Simulation summary

Ba2CoO3 (C2/c) was studied in r2SCAN+U, where its largest atomic moment equals 2.35 μB, its magnetisation equals 0.00 T and its lead of parallel spins over the best other order equals -2 meV per magnetic atom.

K2Ag3Mn3Te6 (Imm2) was studied in r2SCAN+rVV10 (remark: the magnetic order is undecided), where its largest atomic moment equals 4.32 μB, its magnetisation equals 0.12 T, its size of the spin polarisation at Fermi level equals 67 % and its lead of parallel spins over the best other order equals 0.0 meV per magnetic atom.

Li3Co2(PO4)(P2O7) (P1) was studied in r2SCAN+U (remark: the magnetic order is undecided), where its largest atomic moment equals 2.59 μB, its magnetisation equals 0.00 T and its lead of parallel spins over the best other order equals 0.0 meV per magnetic atom.

Within r2SCAN+rVV10, AgIrF6 (R-3) is found to have a largest atomic moment of 0.79 μB, a magnetisation of 0.21 T, a size of the spin polarisation at Fermi level of 100 % and a lead of parallel spins over the best other order of 14.4 meV per magnetic atom.